GaNiIrMg (F-43m) | DFT (PBEsol) | bulk modulus 169 GPa
Zn2Hg3Se2Te3 (Cm) | MACE-MPA-0 (machine-learned potential) | bulk modulus 39 GPa
PdPt2Ca2Sr2 (R3m) | DFT (PBEsol) | bulk modulus 51 GPa
Pt4Ni3Co (P1) | EAM (force field) | bulk modulus 218 GPa
TiVS2 (P-31m) | PET-OMat-S (machine-learned potential) | bulk modulus 130 GPa
Cr3Fe (R-3m) | DFT (PBEsol) | bulk modulus 265 GPa
Al3GaSe2S2 (Cm) | PET-MAD-S 1.6+D3(BJ) (machine-learned potential) | bulk modulus 24 GPa
Al4RhCoIr (Amm2) | DFT (PBEsol) | bulk modulus 176 GPa
In2F3 (C2/m) | DFT (PBEsol) | bulk modulus 36 GPa
WNbB (Cmcm) | DFT (PBEsol) | bulk modulus 296 GPa
Ni2Al (Pnma) | DFT (r2SCAN) | bulk modulus 191 GPa
Rb2CaZn2Se4 (C2/m) | DFT (r2SCAN) | bulk modulus 28 GPa